## α-cristobalite SiO<sub>2</sub>(101) surface with 4.9 single silanol groups per nm², surface O atom (bonded to Si, and to Mo of the adsorbate; 0.1 Å above the adsorbate-free surface's top heavy atom) beside the adsorbed product of the step O-MoOCl3* + NH3 → O-MoOCl2(NH2)* + HCl (earlier: MoOCl4 binds at O-H and loses Cl as HCl), adsorbed at an areal density of 0.61/nm²
r2SCAN ΔSCF on r2SCAN+rVV10 geometries results
remark: its lab check passed, but had no case like this; the product may have lower forms
binding energy E<sub>b</sub> of the oxygen 1s level with respect to the vacuum level of the surface without adsorbates (calibrated to one measured line): 537.31 eV
ΔBE(O 1s) vs. the substrate peak: -0.66 eV
initial-state part of BE(O 1s) − BE(substrate O 1s): 0.30 eV
final-state (screening) contribution to the O 1s binding energy shift from the substrate line: -0.96 eV

## bare amorphous Al2O3, surface O atom (bonded to 2 Al; 1.2 Å below the surface's top heavy atom; one of 4 alike)
HSE06 ΔSCF on r2SCAN+rVV10 geometries results
remark: one small patch, and a learned potential made the glass
O 1s binding energy (referenced to the vacuum level, calibrated to one measured line): 535.77 eV
ΔBE(O 1s) vs. the substrate peak: -1.05 eV

## amorphous HfO<sub>2</sub> bearing 6.7 OH groups per square nanometer, surface O atom (bonded to Hf, and to C of the adsorbate; accepting an H bond from O; 1.7 Å below the adsorbate-free surface's top heavy atom) beside intact adsorbed CF3COOH, adsorbed at an areal density of 0.84/nm²
HSE06 ΔSCF on r2SCAN+rVV10 geometries results
remark: its lab check passed, but had no case like this; one small patch, and a learned potential made the glass; at best metastable, as a reacted form is lower; a bond of the surface opens
binding energy E<sub>b</sub> of the oxygen 1s level with respect to the vacuum level of the surface without adsorbates (calibrated to one measured line): 536.13 eV
ΔBE(O 1s) vs. the substrate peak: 1.79 eV

## Ir(111) with a quarter monolayer of O adsorbed at fcc hollows in a (2×2) pattern, surface O atom (bonded to H and 2 Ir; donating an H bond to O; 0.4 Å above the adsorbate-free surface's top heavy atom) beside reacted CF3COOH (split into C2F3O2 (on Ir) and H (on O)), adsorbed at an areal density of 0.98/nm²
RPBE ΔSCF on r2SCAN+rVV10 geometries results
remark: its lab check passed, but had no case like this; other products may be lower
O 1s BE (vs. E<sub>F</sub>, one-point calibration to experiment): 530.68 eV